gaseous SeH(OMe), name: hydrido(methoxo)selenium by r2SCAN-D4//ωB97X-D3(BJ) (remark: not checked against measurements) => vertical ionization energy 9.11 eV, adiabatic ionisation potential (AIP) 8.53 eV, EA (adiabatic) 0.84 eV, vertical detachment energy (VDE) of the anion 2.17 eV
gaseous SnH3Cl, name: chlorotrihydridotin by CCSD(T)//ωB97X-D3(BJ) (remark: not checked against measurements) => vertical ionization energy 11.14 eV, adiabatic ionisation potential (AIP) 10.74 eV, EA (adiabatic) 0.50 eV, vertical detachment energy (VDE) of the anion 2.12 eV
gaseous AlCl(OH), name: chloro(hydroxo)aluminium by B2GP-PLYP-D3(BJ)//ωB97X-D3(BJ) (remark: not checked against measurements) => vertical ionization energy 8.50 eV, adiabatic ionisation potential (AIP) 7.53 eV, vertical first electron affinity 1.39 eV, EA (adiabatic) 1.86 eV, vertical detachment energy (VDE) of the anion 2.43 eV
gaseous As(SH), name: (sulfanyl)arsenic by PBE0-D3(BJ)//ωB97X-D3(BJ) (remark: not checked against measurements) => vertical ionization energy 8.32 eV, adiabatic ionisation potential (AIP) 8.22 eV, vertical first electron affinity 1.21 eV, EA (adiabatic) 1.28 eV, vertical detachment energy (VDE) of the anion 1.31 eV
gaseous YBr3, name: yttrium tribromide by r2SCAN-D4//ωB97X-D3(BJ) (remark: not checked against measurements) => vertical ionization energy 9.91 eV, adiabatic ionisation potential (AIP) 9.66 eV, vertical first electron affinity 1.62 eV, EA (adiabatic) 1.73 eV, vertical detachment energy (VDE) of the anion 1.83 eV
gaseous CH2(SiCl3)2, name: bis(trichlorosilyl)methane by B2GP-PLYP-D3(BJ)//ωB97X-D3(BJ) => vertical ionization energy 11.25 eV, adiabatic ionisation potential (AIP) 10.58 eV, EA (adiabatic) 0.63 eV
gaseous SnMe3(OPh), name: trimethyl(phenoxo)tin by ωB97M-V//ωB97X-D3(BJ) (remark: not checked against measurements) => vertical ionization energy 7.72 eV, adiabatic ionisation potential (AIP) 7.29 eV, EA (adiabatic) 0.12 eV, vertical detachment energy (VDE) of the anion 2.02 eV
gaseous InMeBr, name: bromo(methyl)indium by r2SCAN-D4//ωB97X-D3(BJ) (remark: not checked against measurements) => vertical ionization energy 7.85 eV, adiabatic ionisation potential (AIP) 6.93 eV, vertical first electron affinity 1.56 eV, EA (adiabatic) 2.04 eV, vertical detachment energy (VDE) of the anion 2.26 eV
gaseous Sc(OH)2, name: dihydroxoscandium by B2GP-PLYP-D3(BJ)//ωB97X-D3(BJ) (remark: not checked against measurements) => vertical ionization energy 6.13 eV, adiabatic ionisation potential (AIP) 6.04 eV, vertical first electron affinity 0.57 eV, EA (adiabatic) 0.63 eV, vertical detachment energy (VDE) of the anion 0.62 eV
gaseous Si(CF3)3, name: tris(trifluoromethyl)silicon by PBE0-D3(BJ)//ωB97X-D3(BJ) (remark: not checked against measurements) => vertical ionization energy 10.34 eV, adiabatic ionisation energy to the rearranged cation 6.70 eV, vertical first electron affinity 2.64 eV, vertical detachment energy (VDE) of the anion 4.13 eV
gaseous CrBr4, name: chromium tetrabromide by CCSD(T)//ωB97X-D3(BJ) (remark: not checked against measurements; a large triples correction) => vertical ionization energy 9.68 eV, vertical first electron affinity 3.37 eV, EA (adiabatic) 3.94 eV, vertical detachment energy (VDE) of the anion 4.54 eV
gaseous i-Si4H10, name: isotetrasilane by ωB97M-V//ωB97X-D3(BJ) => vertical ionization energy 9.84 eV, adiabatic ionisation potential (AIP) 8.93 eV